Calculated properties

Mn₂Ni₄Zn₃ [P-3m1] by r2SCAN -> reflectance at a wavelength of 450 nm 46 %, reflectance at a wavelength of 550 nm 51 %, reflectance at a wavelength of 633 nm 55 %, reflectance at a wavelength of 650 nm 54 %
LiIrSn₄ [I4/mcm] by r2SCAN -> reflectance at a wavelength of 450 nm 58 %, reflectance at a wavelength of 550 nm 58 %, reflectance at a wavelength of 633 nm 60 %, reflectance at a wavelength of 650 nm 61 %